Simulation summary

LAK on r²SCAN geometries gives a Ga atom (bonded to 4 O; 3.20 Å from the defect) at an O vacancy holding one H (charge +1; as H on metal; the missing O was bonded to 1 Ga and 3 Zn; nearest metals Ga at 1.8 Å, Zn at 1.9 Å, Zn at 2.9 Å, Zn at 3.1 Å and Ga at 3.3 Å) in amorphous InGaZnO4 (cooled at 3 K/ps) (remark: such values missed their lab check; a learned potential made the glass; includes a lasting rearrangement of the glass) a quadrupole coupling C_Q of ⁷¹Ga of 30.2 MHz.
PBEsol predicts that O in an interstitial position in fluorite-type NiSi2 (in the lowest form on its migration path) (remark: not checked against measurements) has a relaxation volume of 11.3 Å³.
optB88-vdW//rev-vdW-DF2 gives the reaction of adsorbed acac with adsorbed O to give adsorbed CH3C(O)CHC(CH2)O and OH on Ru(10-11) (acac: acetylacetonate) (remark: not checked against measurements) a reaction energy (each species adsorbed separately) of 0.00 eV.
LDA predicts that Pb-doped polar orthorhombic Hf0.5Zr0.5O2 (Pca2₁) with Pb on 6.25% of cation sites and charge-compensating vacancies on 3.12% of O sites (stress-free, one quasi-random Hf15Zr15Pb2O62 cell, uniform polarization reversal with the polar and spacer layers swapping roles) (remark: the same calculation in r2SCAN+rVV10 missed its lab check; real films switch at far lower fields) has an intrinsic coercive field from the path's steepest slope (forward) of 10.6 MV/cm and an intrinsic coercive field from the path's steepest slope (backward) of 2.1 MV/cm.